First-principles data

At the LDA level, InAlPSb (R3m) (+1.5% biaxial strain in the (0001) plane) shows an electronic density of states near the Fermi level (within about 0.2 eV) of 0.054 states/eV per atom, an E_strained − E_unstrained of 4.081 meV atom⁻¹ and an average in-plane stress (tensile positive) of 1.670 GPa.
According to AM05, rhombohedral AlCu (R-3m, No. 166) (+0.5% [0001] uniaxial strain) has an electronic density of states near the Fermi level (within about 0.2 eV) of 0.333 states/eV per atom and an average Fermi velocity of 9.247 10⁵ m/s.
At the r2SCAN+rVV10 level, trigonal platinum ditelluride (P-3m1, No. 164) (+3% uniaxial deformation along [0001], cell otherwise fixed) shows an electronic density of states near the Fermi level (within about 0.2 eV) of 0.388 states/eV per atom, an average Fermi velocity of 5.218 10⁵ m/s, an E_strained − E_unstrained of 2.339 meV atom⁻¹ and a uniaxial stress (tension positive) of 1.001 GPa.
At the PBE+D3 level, monoclinic BaSrCd4Si4 (Cm, No. 8) (remark: doubtful) shows an electronic density of states near the Fermi level (within about 0.2 eV) of 0.303 states/eV per atom.
According to PBE, orthorhombic BiSbSeTe2 (Imm2, No. 44) (+0.75% [100] uniaxial strain) has an electronic density of states near the Fermi level (within about 0.2 eV) of 0.645 states/eV per atom, an E_strained − E_unstrained of -0.057 meV atom⁻¹ and a uniaxial stress (tension positive) of 0.090 GPa.
At the revPBE level, β-titanium shows an electronic density of states near the Fermi level (within about 0.2 eV) of 2.396 states/eV per atom and an average Fermi velocity of 2.863 10⁵ m/s.
At the PBEsol level, trigonal GaAlBi2 (P3m1, No. 156) (-2.4% [0001] uniaxial strain) (remark: doubtful: the k-mesh, or the interpolation on it, may be too coarse) shows an electronic density of states near the Fermi level (within about 0.2 eV) of 0.048 states/eV per atom.
At the r2SCAN+D3(BJ) level, trigonal VPtSSe3 (P3m1, No. 156) shows an electronic density of states near the Fermi level (within about 0.2 eV) of 0.447 states/eV per atom, a spin polarization near the Fermi level of 74.08 % and a maximum local spin moment of 1.444 μB.